Calculated properties

- hafnon (HfSiO4), F_{O}-H_{i} complex, charge -1, spin 1/2, about C1 symmetry, nucleus: Si with 1 H at 1.47 Å, 3 O at 1.65 to 1.67 Å and 1 F at 1.98 Å, 3.59 Å from the atom with the most spin: hybrid DFT (HSE06) (remark: this charge is never the stable one) spin-up minus spin-down electron count in the atom's Voronoi cell 0.019 electrons, site-projected net spin of s character (PAW sphere) 0.013 electrons, Np↑ − Np↓ in the atom's PAW sphere 0.008 electrons
- reaction Ir(EtCp)(cod)* → Ir(cyclo[C(CHCH3)CHCHCHCH])(cod)* + H* on Ir(211) precovered with 7.7 CO per nm², 1.82 nm² cell, cod: 1,5-cyclooctadiene: rev-vdW-DF2 carbon-hydrogen distance in the activated complex (bond being broken) 1.68 Å, abs(ν_imag) at the TS, rigid slab 392 1/cm, net adsorbate charge at the transition state from Bader analysis 0.56 e, zero-point energy correction to the forward activation energy -0.17 eV
- hydroxyl-covered monoclinic HfO2(-111) with OH densities of 2.3 nm⁻² (terminal) and 2.3 nm⁻² (bridging), C atom (bonded to 3 H and N; one of 4 alike) of intact adsorbed SiH2(NMe2)2, coverage 0.76 per nm²: HSE06 ΔSCF on r2SCAN+rVV10 geometries (remark: its lab check passed, but had no case like this; a bond of the surface opens) C 1s core-level binding energy (CLBE, from the surface's pre-adsorption vacuum level, aligned to one measured peak) 290.50 eV
- wurtzite GaN in P63mc, no. 186, Li_{Ga}-P_{N} complex, charge +1, spin 1/2, about C1 symmetry: hybrid DFT (HSE06) (remark: this charge is never the stable one) N↑ − N↓ summed over all Ga atoms 0.12 electrons, N↑ − N↓ summed over all Li atoms 0.02 electrons, N↑ − N↓ summed over all N atoms 0.39 electrons, N↑ − N↓ summed over all P atoms 0.47 electrons
- amorphous In-Ga-Zn oxide (In:Ga:Zn = 3:2:1), O atom (bonded to 2 In, 1 Ga and 1 Zn; 3.28 Å from the defect) at an O vacancy holding one H (charge +1; as H on metal; the missing O was bonded to 2 In and 2 Ga; nearest metals Ga at 1.8 Å, Ga at 2.1 Å, In at 2.5 Å, In at 2.6 Å and In at 3.6 Å): DFT (r2SCAN) (remark: not checked against measurements; a learned potential made the glass; without the cell's charged background, about 0.2 eV higher per unit of positive charge; with the core hole its sign may differ) initial-state O 1s binding energy relative to the average for oxygen in the defect-free film 0.57 eV, defect-induced initial-state shift in the O 1s binding energy of the same atom 0.10 eV
- clean surface of Al2O3 in the amorphous phase, intact adsorbed GaMe3, coverage 0.90 per nm²: r2SCAN on r2SCAN+rVV10 geometries (remark: one small patch, and a learned potential made the glass; partly dissociated, with a bond stretched by over 18%; at best metastable, as a reacted form is lower) change in vacuum level on adsorption (after minus before) -0.69 eV
- N absorbed interstitially beneath the Si/Ti mixed-terminated (131) surface of C54-type TiSi2, axes a < b < c, the most weakly bound atom of an adsorbed layer of 5.4 N atoms/nm² (4 per cell), with the others left on the surface, most stable site up to 2.15 Å deep: rev-vdW-DF2 (remark: this method missed its lab check on pure metals; metastable, as a structure with a displaced host atom lies lower) energy relative to the N adatom 0.90 eV
- elementary step SiClI* → SiCl* + I* at the Co/Si-terminated (110) surface of CoSi2: RPBE//rev-vdW-DF2 activation energy (Ea) relative to the adsorbed reactant state 0.20 eV